PBEsol (partly with r²SCAN force constants) + T-matrix and Boltzmann transport gives carbon replacing gallium in GaAs (gallium arsenide) (charge 0, 1 unpaired e⁻, defect conc. 1E20/cm³) (remark: the same calculation in r2SCAN missed its lab check; leaves out scattering by the defect's spin or reorientation; the change in the bonds probably reaches beyond the atoms calculated; from a small supercell, whose images affect the defect strongly) an average phonon-defect relaxation rate 1/τ at 0.5 THz, force-constant change only of 0.023 ns⁻¹, an average phonon-defect relaxation rate 1/τ at 1 THz, force-constant change only of 0.43 ns⁻¹, an average phonon-defect relaxation rate 1/τ at 1.5 THz, force-constant change only of 4.4 ns⁻¹, an average phonon-defect relaxation rate 1/τ at 2 THz, force-constant change only of 25 ns⁻¹, an average phonon-defect relaxation rate 1/τ at 3 THz, force-constant change only of 49 ns⁻¹ and an average phonon-defect relaxation rate 1/τ at 4 THz, force-constant change only of 12 ns⁻¹.
rev-vdW-DF2//r²SCAN+rVV10 predicts that the reaction O-H* + Hf(MeCp)2Me(OMe) → O-Hf(MeCp)2Me* + MeOH (Hf(MeCp)2Me(OMe) = methoxo(methyl)bis(methylcyclopentadienyl)hafnium) on amorphous TiO2 with 4.1 OH per nm² (1.46 nm² cell) (remark: not checked against measurements; one patch of a glass that a learned potential made) has a reaction energy with the products still adsorbed, referenced to the separated reactants of -1.22 eV, a reaction energy to the fully separated products, referenced to the separated reactants of -1.00 eV and a desorption energy E_des of the gas-phase product of 0.22 eV.
RPBE predicts that sulfur replacing copper in C16 copper dialuminide (remark: not checked against measurements) has a lowest principal elastic dipole moment (positive sign: defect expands the lattice) of 2.8 eV, a P_2, elastic dipole tensor eigenvalue with P_1 ≤ P_2 ≤ P_3 (positive for expansion) of 5.4 eV and a maximum eigenvalue of the elastic dipole tensor P_ij (positive = expansive) of 8.1 eV.
r²SCAN+rVV10 predicts that the reaction PH2* + H* → PH* + H2(g) (elimination from an adsorbed fragment; the group's H leaves with the other site's H, and its P atom bonds to that site) at two neighbouring atoms of a step's edge (Si-PH2 and Si-H) on otherwise H-passivated Si(001)-2×1 surface with non-rebonded SB steps (cell cross-section 4.73 nm² parallel to the surface) has a TS distance between the two H atoms that become bonded of 0.77 Å, a d(P–Si) at the TS (bond formed) of 4.67 Å, a d(P–H) at the TS (bond cleaved) of 2.43 Å, a d(Si–H) at the TS (bond cleaved) of 2.41 Å and a lower bound on the imaginary frequency of the transition state of 123 cm-1.
DFT-r2SCAN gives tungsten replacing silicon in 4H-silicon carbide [No. 186] (lattice site of multiplicity 2 and Wyckoff letter a, bonded to 4 C, bond lengths averaging 1.88 Å) a net atomic charge of W from Bader analysis, defect charge state +2 of 2.02 e, a net atomic charge of W from Bader analysis, defect charge state +1 of 1.83 e and a net atomic charge of W from Bader analysis, defect charge state 0 of 1.61 e.
r²SCAN molecular dynamics predicts that one impact of a neutral 15 eV Ar atom on fluorinated monoclinic HfO2(-111), with 18.3 F per nm² (incident along the normal, aimed at a point 0.1 Å from the highest Hf atom, on a line that passes 0.54 Å from F 1.8 Å above the top and 0.10 Å from Hf at the top, slab at 0 K) (remark: not checked against measurements; one trajectory, not a mean) has an exit angle of the scattered Ar from the surface normal of 35 ° and an angle between the incoming and outgoing velocity vectors of the reflected argon of 145 °.
DFT-r2SCAN predicts that an O atom (bonded to 2 In and 1 Zn; 3.95 Å from the defect) at an O vacancy holding one H (charge +1; as H on metal; the missing O was bonded to 2 In and 1 Zn; nearest metals In at 2.1 Å, In at 2.1 Å, Zn at 2.7 Å, Zn at 3.6 Å and Zn at 3.6 Å) in low-density non-crystalline InGaZnO4 (mass density 5.53 g/cm³) (remark: such values missed their lab check; a learned potential made the glass) has a C_Q (e²qQ/h) of ¹⁷O of 5.08 MHz and an EFG asymmetry parameter η of 0.49.
HSE06 (partly with r²SCAN force constants) + T-matrix and Boltzmann transport gives phosphorus replacing magnesium in MgO (magnesium oxide) (charge state +3, free-carrier scattering neglected) (remark: the same calculation in r2SCAN missed its lab check on dopants that give free carriers; the defect's scattering is probably a little low) a phononic thermal conductivity at 300 K with 1 × 10¹⁷ defects per cubic centimeter of 54.8 W/(m·K), a lattice thermal conductivity (LTC) with 1 × 10^18 defects/cm^3 at T = 300 K of 54.7 W/(m·K), a κ_lat(300 K) at a defect concentration of 1×10¹⁹ cm⁻³ of 53.0 W/(m·K), a lattice thermal conductivity at 300 K for a defect concentration of 1 × 10²⁰ cm⁻³ of 43.2 W/(m·K) and a κ_L at 300 K with 1 × 10²¹ defects/cm³ of 24.9 W/(m·K).